Computed values

GGA-PBEsol gives Ba2IrScO6 in Fm-3m a stiffness matrix element C44 of 86.49 GPa, a largest single-site spin moment (m_max) of 0.917 μB, a νH of 0.260, a polycrystalline longitudinal sound velocity of 6.139 km/s, a transverse wave speed cT in a polycrystalline solid of 3.496 km/s and a θD from elastic constants of 488.3 K.